DFT results

r2SCAN+D3(BJ) gives HfNbSn2S4Se4 (space group P-1) (remark: doubtful: the cell and its end members may not have kept one structure) a HfSnS2Se2–NbSnS2Se2 mixing energy (C2/m endmembers as reference) of 1.616 meV atom⁻¹.